Simulation summary

Q: What does rev-vdW-DF2 give for InMe3 adsorbed on Ru(0001), with a quarter layer of O in hcp hollows (2×2) (coverage 0.99 per nm², intact) (remark: at best metastable, as a reacted form is lower in r2SCAN+rVV10)?
A: The d$_{min}$(In_ads-Ru_surf) is 3.04 Å.